Formula & Symmetry & Case & Functional & Result \\
\hline
beta-plumbic oxide & - & -1% uniaxial deformation along [001] & PW91 & elastic strain energy 0.705 meV per atom; uniaxial stress (tension positive) -1.442 GPa \\
Pt$_5$Al$_3$ & Pbam & (001)-plane biaxial strain: +2.4% & PET-OMat-S (machine-learned potential) & elastic strain energy 10.50 meV per atom; average in-plane normal stress (+ tensile, − compressive) 4.507 GPa \\
Sr2CoMnO5 & P4/mmm & +1.2% uniaxial strain along [001] & MACE-MPA-0 (machine-learned potential) & elastic strain energy 0.995 meV per atom; uniaxial stress (tension positive) 2.004 GPa \\
Pt$_6$AgIn & P4/mmm & (110)-plane biaxial strain: -2% & MACE-MPA-0 (machine-learned potential) & elastic strain energy 9.852 meV per atom; average in-plane normal stress (+ tensile, − compressive) -4.762 GPa \\
MgZnO$_2$ & Pmmn & (010)-plane biaxial strain: +2% & PET-OMat-S (machine-learned potential) & elastic strain energy 5.273 meV per atom; average in-plane normal stress (+ tensile, − compressive) 4.056 GPa \\
rutile titanium(IV) oxide & P4$_2$/mnm & +2% [001] uniaxial strain, lateral dimensions fixed & GFN1-xTB (tight binding) & elastic strain energy 3.449 meV per atom; uniaxial stress (tension positive) 5.792 GPa \\
SiGe$_9$ & Imm2 & (100)-plane biaxial strain: -1.5% & Tersoff (force field) & elastic strain energy 5.838 meV per atom; average in-plane normal stress (+ tensile, − compressive) -2.864 GPa \\
Ba$_2$YCu$_3$O$_8$ & P4/mmm & (100)-plane biaxial strain: +1.5% & PET-OMat-S (machine-learned potential) & elastic strain energy 2.827 meV per atom; average in-plane normal stress (+ tensile, − compressive) 2.340 GPa \\
Sc2Ge2Te5 & P-3m1 & -1% biaxial strain in the (0001) plane & rev-vdW-DF2 & elastic strain energy 1.452 meV per atom; average in-plane normal stress (+ tensile, − compressive) -0.840 GPa \\
CdZn5S3Se3 & Cm & -1.5% biaxial strain in the (100) plane & PET-OMat-S (machine-learned potential) & elastic strain energy 3.767 meV per atom; average in-plane normal stress (+ tensile, − compressive) -1.804 GPa \\
caesium silver antimony bromide double perovskite & Fm-3m & (001)-plane biaxial strain: -1% & r2SCAN meta-GGA & elastic strain energy 1.181 meV per atom; average in-plane normal stress (+ tensile, − compressive) -0.513 GPa \\
WMoSSe$_3$ & P3m1 & (0001)-plane biaxial strain: -2% & CHGNet 0.3.0+D3(BJ) (machine-learned potential) & elastic strain energy 9.828 meV per atom; average in-plane normal stress (+ tensile, − compressive) -4.779 GPa \\